Compound  Space group  Case  Functional  Remark  Result
a-InGaZnO4 (cooling rate 3 K/ps)  -  H atom (of a hydroxyl; nearest O at 1.032 and 1.50 Å; its O has Zn at 1.90 Å (which has 4 O), Zn at 1.95 Å (4 O), Zn at 2.03 Å (5 O)) at interstitial H (charge +1; as a hydroxyl; nearest metals Zn at 2.3 Å, Zn at 2.4 Å, Zn at 2.5 Å, Ga at 2.6 Å and In at 2.9 Å)  LAK on r²SCAN geometries  such values missed their lab check, which had only other elements; a learned potential made the glass; includes a lasting rearrangement of the glass  ²H C_Q 0.123 MHz; quadrupole asymmetry parameter η 0.07
ferroelectric orthorhombic HfO2  -  scandium–aluminum complex (Sc_Hf–Al_Hf), charge -1, spin 1/2, about C1 symmetry, nucleus: Sc with 7 O at 2.04 to 2.57 Å, part of the defect, 2.57 Å from the atom with the most spin  r²SCAN on HSE06 geometries  not checked against measurements; this charge is never the stable one; the electron may be partly the host's own  nuclear quadrupole coupling constant of ⁴⁵Sc -19.5 MHz
amorphous In-Ga-Zn oxide (In:Ga:Zn = 10:1:1)  -  O atom (bonded to 3 In; 3.97 Å from the defect) at interstitial H (charge +1; as a hydroxyl; nearest metals In at 2.5 Å, In at 2.6 Å, In at 2.6 Å, In at 2.8 Å and In at 3.1 Å)  HSE06 on r²SCAN geometries  such values missed their lab check; a learned potential made the glass; includes a lasting rearrangement of the glass  electric quadrupole coupling constant C_Q of the O-17 nucleus 5.44 MHz
N on O's site near the interface of amorphous SiO2 on amorphous InGaZnO4 (model 2)  -  3.5 Å into the amorphous InGaZnO4 from interface 2  HISS  one site in one model; includes a wider rearrangement of the stack; an unsure charge correction; its depth differs with its charge; the same calculation in HSE06 missed its lab check  ε(+5/+3) − E_VBM, a-InGaZnO4 1.37 eV
Si2N2O  Cmc21  Al on Si's site next to N on O's site, charge 0, spin 1, about C1 symmetry, nucleus: O with 2 Si at 1.62 to 1.63 Å, 5.16 Å from the atom with the most spin  DFT-HSE06  -  ¹⁷O principal hyperfine coupling constant (smallest in magnitude) -0.95 MHz; ¹⁷O A-tensor eigenvalue of intermediate magnitude -1.01 MHz; ¹⁷O A-tensor eigenvalue of largest magnitude -1.74 MHz; core contribution to the ¹⁷O Fermi contact term 0.14 MHz
In-Ga-Zn oxide (amorphous, 3:2:1 metal atomic ratio)  -  hydroxyl's O at interstitial H (charge +1)  LAK with a full core hole on r²SCAN geometries  such values missed their lab check; a learned potential made the glass; some sites include a lasting rearrangement of the glass  site-averaged O K-edge onset shift ΔE_onset for O bonded to 2 In and 1 Ga (8 sites, relative to the same atom in the defect-free cell) 2.12 eV; site-averaged O K-edge onset shift ΔE_onset for O bonded to 2 In and 1 Zn (4 sites, relative to the same atom in the defect-free cell) 1.87 eV; site-averaged O K-edge onset shift ΔE_onset for O bonded to 1 In and 1 Ga (5 sites, relative to the same atom in the defect-free cell) 1.90 eV; shift of the intensity-weighted mean energy of the oxygen K-edge absorption from the same atom's defect-free value, averaged across 32 sites 0.95 eV; O K-edge XANES centroid shift vs. the same atom without the defect (min of 32 sites) 0.49 eV; shift in the centre of gravity of the O K-edge absorption with respect to the same atom in the absence of the defect, maximum across 32 sites 1.58 eV
a bilayer of boron phosphide on MoSSe (S-Mo-Se from the bottom) in AbA Ba stacking  -  sites lettered from the bottom, anions in capitals, strained to a common lattice  r²SCAN+rVV10  not checked against measurements  valence-band maximum (VBM) at K vs. vacuum above the slab -5.366 eV; VBM weight on layer 1 from the bottom 1 %; VBM weight on layer 2 from the bottom 99 %; conduction band minimum at K relative to the top vacuum level -4.226 eV; layer-projected weight of the conduction band minimum (CBM) on layer 1 from the bottom 7 %; layer-projected weight of the conduction band minimum (CBM) on layer 2 from the bottom 93 %
In-Ga-Zn oxide (amorphous, 5:1:6 metal atomic ratio)  -  Zn atom (bonded to 4 O and 1 H; to 5 O without the defect; 1.68 Å from the defect) at an O vacancy with one H 2.5 Å away (charge -1; as H on metal; the missing O was bonded to 2 In and 2 Zn; the metals nearest to the vacant site are In at 1.6 Å, In at 1.9 Å, In at 2.5 Å, Zn at 2.5 Å and Zn at 2.8 Å)  DFT-r2SCAN  not checked against measurements; a learned potential made the glass; it may ionize in a larger cell; metals trap two of the electrons, and in HSE06 such forms are almost never as stable as charge +1; includes a lasting rearrangement of the glass; without the cell's charged background, about 0.2 eV higher per unit of positive charge; with the core hole its sign may differ  initial-state zinc 1s core-electron binding energy minus its mean value in the film without defects 0.02 eV; defect-induced initial-state shift in the Zn 1s binding energy of the same atom 0.22 eV
bare Ir(111)  -  band of the bend of CH bonded to two C, Ir and Pt (mixed with the rock of CH2 bonded to C and Ir; the 5th highest in wavenumber of 5 such; 3 modes per cell) at the reacting site after the step Pt(MeCp)Me3 → C9H15Pt* + H* (Pt(MeCp)Me3 dissociates at a C-H bond of the ring's methyl), 1.0 nm² cell  DFT-PBEsol  such values missed their lab check in r2SCAN+rVV10; the product may have lower forms  ω_harm (intensity-weighted mean) 763 1/cm
bare (10-10) face of beta-Si3N4  -  O atom (bonded to 2 O) of intact adsorbed O3, 0.76 nm⁻² coverage  HSE06 ΔSCF on r²SCAN+rVV10 geometries  its lab check passed, but had no case like this; a bond of the surface opens; less sure, as electrons probably drifted into a level that the hole pulls down  O 1s binding energy (referenced to the vacuum level of the adsorbate-free surface, calibrated to one measured line) 540.52 eV
α-quartz SiO2(10-10) with 7.6 vicinal ≡Si-OH per nm²  -  surface O atom (bonded to H and Si, and to B of the adsorbate; donating an H bond to O; 0.1 Å below the adsorbate-free surface's top heavy atom) beside intact adsorbed BCl3, 0.76 nm⁻² coverage  r²SCAN ΔSCF on r²SCAN+rVV10 geometries  its lab check passed, but had no case like this  O 1s binding energy (referenced to the vacuum level of the adsorbate-free surface, calibrated to one measured line) 539.67 eV; O 1s core-level shift with respect to the substrate line 1.55 eV; O 1s BE shift from the substrate line (initial-state part only) 1.56 eV; O 1s core-level shift from the substrate line (final-state part only) -0.01 eV
amorphous In-Ga-Zn oxide (In:Ga:Zn = 1:1:2)  -  Zn atom (with a share of the trapped electrons; neighbours O at 2.03 and 2.06 Å; H at 1.72 Å; nearest metal Zn at 2.42 Å; 1.52 Å from the defect) at an O vacancy with one H 2.4 Å away (charge -1; as H on metal; the missing O was bonded to 1 In, 1 Ga and 2 Zn; the metals nearest to the vacant site are Zn at 1.5 Å, Zn at 1.6 Å, In at 2.0 Å, Ga at 3.0 Å and Ga at 3.6 Å)  HSE06 on r²SCAN geometries  such values missed their lab check; a learned potential made the glass; it may ionize in a larger cell; metals trap two of the electrons, and in HSE06 such forms are almost never as stable as charge +1; includes a lasting rearrangement of the glass  nuclear quadrupole coupling constant C_Q of ⁶⁷Zn -13.2 MHz; quadrupole asymmetry parameter η 0.47
aqueous cleavage of the Si-N bond of Si(OPO(OH)2)(OH)2-NHSiH3 (a cluster model of nitride in phosphoric acid) by water (helped by NH3)  -  explicit solvation by 3 further H2O, 1 mol dm⁻³ etchant, by an associative mechanism  PBE0-D3(BJ)/SMD//B3LYP-D4  this method missed its lab check; the change with temperature is unreliable; ωB97M-V's Si-N barriers are far below those from measured etch rates  log10 k (Eyring, per bond, k in s⁻¹, 80 °C, 1 M etchant) 4.3
β-Ga2O3  C2/m  B on Ga's site, tetrahedral Ga site, neutral, B relaxed off the site  PBEsol (partly with r²SCAN force constants) + T-matrix  not checked against measurements  f_res,min from the phonon scattering phase shifts, sharp or broad resonance 5.8 THz
wurtzite GaN alloyed with Cr at 4.17% of the cation sites  -  fully relaxed, single Ga46Cr2N48 SQS  DFT-HSE06  not checked against measurements  static dielectric constant perpendicular to c at fixed strain 9.72; static dielectric constant along c at fixed strain 10.48
pristine p(2×2)-reconstructed Si(100) with buckled dimers  -  surface Si atom (bonded to 3 Si, and to Cl of the adsorbate; 0.3 Å below the adsorbate-free surface's top heavy atom; one of 2 alike) beside reacted WCl5 (split into Cl3W (on Si) and 2 × Cl (on Si)), 0.85 nm⁻² coverage  HSE06 ΔSCF on r²SCAN+rVV10 geometries  its lab check passed, but had no case like this; other products may be lower  Si 2p3/2 binding energy (referenced to the vacuum level of the adsorbate-free surface, calibrated to one measured line) 105.21 eV; Si 2p3/2 core-level shift with respect to the substrate line 0.92 eV